Simulation summary

a 5-atom Al cluster on bare TiN(111), ending in Ti, lowest form found, unreacted with the surface | DFT (PBEsol) (remark: the same calculation in r2SCAN+rVV10 missed its lab check; includes a change of the slab's own moment; a larger cell may hold a lower, longer shape; the program warned about an electronic state; the slab's magnetism may be an artefact) | binding energy of one atom to the rest of the adsorbed cluster, relative to an isolated adatom (positive if bound): 1.01 eV